Calculations on a neutral vacant Mg site (Va_Mg) in LiMg₂Al₂PTe₄ (space group C222₁, #20) (μ_Mg at the Mg-rich limit) with r2SCAN meta-GGA yield an E_form of 1.97 eV.
With r2SCAN meta-GGA, we obtain for AlHf₇Ge₁₅O₄₄(AsO₄) (space group P1, #1) a ΔE_f of -2.36 eV atom⁻¹.